- ZnTe (space group F-43m), Sb incorporated on the Zn sublattice, charge +1, no free-carrier scattering, 1e20 defects/cm³: HSE06 (partly with r2SCAN force constants) + T-matrix and Boltzmann transport (remark: the same calculation in r2SCAN missed its lab check on dopants that give free carriers; the defect's scattering is probably a little low; from a small supercell, whose images affect the defect strongly) lattice thermal conductivity κL at 200 K 9.47 W m-1 K-1, lattice thermal conductivity κL at 400 K 5.55 W m-1 K-1, lattice thermal conductivity κL at 600 K 3.86 W m-1 K-1
- 4H-SiC, K incorporated on the C sublattice, 4H polytype, hexagonal (h) C site, charge +1, 2 unpaired electrons, no free-carrier scattering, 1e20 defects/cm³, averaged over directions: PBEsol (partly with r2SCAN force constants) + T-matrix and Boltzmann transport (remark: the same calculation in r2SCAN missed its lab check on dopants that give free carriers; the defect's scattering is probably a little low; leaves out scattering by the defect's spin or reorientation; from a small supercell, whose images affect the defect strongly; sensitive to a small gap between the defect's levels) lattice thermal conductivity κL at 200 K 208 W m-1 K-1, lattice thermal conductivity κL at 400 K 112 W m-1 K-1, lattice thermal conductivity κL at 600 K 81.3 W m-1 K-1
- ZnInGaO4 (space group R3m), Ce incorporated on the Zn sublattice, ordered model, charge +2, no free-carrier scattering, 1e20 defects/cm³, averaged over directions: HSE06 (partly with r2SCAN force constants) + T-matrix and Boltzmann transport (remark: the same calculation in r2SCAN missed its lab check on dopants that give free carriers; the defect's scattering is probably a little low; the real, disordered material conducts heat much less well) lattice thermal conductivity κL at 200 K 22.3 W m-1 K-1, lattice thermal conductivity κL at 400 K 11.6 W m-1 K-1, lattice thermal conductivity κL at 600 K 8.03 W m-1 K-1